First-principles data

crystal, system, functional, remark, vertical position of N above the clean surface's outermost atoms [Å], d_min(N–Si) [Å], d_min(N–Mo) [Å], shortest distance from this nitrogen atom to another nitrogen atom of the layer [Å], net charge on nitrogen (Bader partitioning) [e]
subsurface interstitial N under the Si-terminated hexagonal MoSi2(10-11) surface, "the most weakly bound atom of an adsorbed layer of 5.6 N atoms/nm² (4 per cell), with the others left on the surface, most stable site up to 2.15 Å deep", rev-vdW-DF2, "the layer reconstructs the surface, and other reconstructions may be lower; metastable, as a structure with another adatom moved lies lower", -0.70, 1.74, 2.10, 2.69, -1.89